DFT results

hydroxylated monoclinic HfO2(-111) surface (2.3 terminal OH/nm², 2.3 bridging OH/nm²), surface O atom (bonded to H and 3 Hf; donating an H bond to Cl; 1.1 Å below the adsorbate-free surface's top heavy atom) beside reacted Si(nPr)Cl3 (split into C3H7Cl2Si (on Hf and O) and Cl (on Hf)), coverage 0.76 per nm²
functional: PBEsol ΔSCF on r²SCAN+rVV10 geometries
remark: its lab check passed, but had no case like this; other products may be lower
BE(O 1s) relative to E_vac of the surface prior to adsorption (single-line experimental calibration): 536.87 eV
O 1s core-level shift with respect to the substrate line: 1.53 eV

same-side Se divacancy in free-standing single-layer 1T-HfSe2
functional: r²SCAN+rVV10
remark: depends on the cell's size; not checked against measurements
binding energy E_b (neutral defects, > 0 is attractive): -0.29 eV